First-principles data

Within DFT-HSE06, $\mathrm{O_{i}}$–$\mathrm{Ga_{Si}}$ in 4H-SiC (in its lowest form at each charge) (remark: not checked against measurements) is found to have a lowest eigenvalue of the elastic dipole tensor in charge state +1, with the Fermi level at the VBM (positive for lattice expansion) of 14.5 eV, an intermediate principal component of the defect elastic dipole in charge state +1, Fermi energy at the valence-band maximum, positive for a defect that expands the host of 16.0 eV and a highest principal component of the elastic dipole tensor, P$_{max}$ (charge state +1, Fermi level at the valence band maximum, positive for expansion of the host) of 30.8 eV.
Within DD-r2SCAN, $\mathrm{Y_{Al}}$–$\mathrm{Hf_{Al}}$ in corundum (Al$_2$O$_3$) (in its lowest form at each charge) (remark: not checked against measurements) is found to have a lowest eigenvalue of the elastic dipole tensor in charge state +1, with the Fermi level at the VBM (positive for lattice expansion) of 33.4 eV, an intermediate principal component of the defect elastic dipole in charge state +1, Fermi energy at the valence-band maximum, positive for a defect that expands the host of 43.0 eV and a highest principal component of the elastic dipole tensor, P$_{max}$ (charge state +1, Fermi level at the valence band maximum, positive for expansion of the host) of 43.0 eV.